Simulation summary

r2SCAN run on TiCo2Al (P4/mmm, no. 123) finished: density of states within about 0.2 eV of the Fermi energy = 0.717 states/eV per atom, Fermi-surface average of vF = 2.784 10⁵ m/s, Poisson's ratio νH in the Hill approximation = 0.336
r2SCAN run on Sc2FeRu3C2P2 (Cm, no. 8), biaxially strained by -1.6% in the (100) plane finished: density of states within about 0.2 eV of the Fermi energy = 0.386 states/eV per atom, strain-induced change in total energy = 5.857 meV atom⁻¹, mean biaxial stress (tension positive) = -4.250 GPa